Simulation summary

trigonal Sb₃Te₂S in P3̄m1, #164 was studied in r2SCAN+rVV10, where its states at the Fermi level per eV per atom of its element (Sb 5s) equals 0.001, its states at the Fermi level per eV per atom of its element (Sb 5p) equals 0.004, its states at the Fermi level per eV per atom of its element (Te 5s) equals 0.001, its states at the Fermi level per eV per atom of its element (Te 5p) equals 0.002 and its states at the Fermi level per eV per atom of its element (S 3p) equals 0.00.
Within r²SCAN, orthorhombic Li₁₃Cd₃ in Amm2, #38 is found to have a states at the Fermi level per eV per atom of its element (Cd 4d) of 0.005.
Within r²SCAN, tetragonal MgPd₆Pt₂ in P4₂/mnm, #136 is found to have a states at the Fermi level per eV per atom of its element (Pd 4d) of 1.06 and a states at the Fermi level per eV per atom of its element (Pt 5d) of 1.34.
tetragonal Nb₄NiRh₄ in I4/mmm, #139 was studied in r²SCAN, where its states at the Fermi level per eV per atom of its element (Nb 4d) equals 1.11, its states at the Fermi level per eV per atom of its element (Ni 3d) equals 0.74 and its states at the Fermi level per eV per atom of its element (Rh 4d) equals 0.82.